Calculated properties

Formula; System; Theory; Length of the Si–Si bond to the leaving group [Å]; Magnitude of the imaginary wavenumber [cm-1]; Length of the partially formed Si-O bond [Å]; Angle θ between the incipient bond and the bond to the leaving group (LG) [°]
the first transition state in the aqueous cleavage of the Si-Si bond of SiHF2-SiH3 (a cluster model of silicon) by water (helped by NH3); "3 further explicit waters, etchant at 1 mol/L, associative path; at this point: Si-O forms and 2 H transfers"; B3LYP-D4/C-PCM; 2.350; 601; 1.945; 89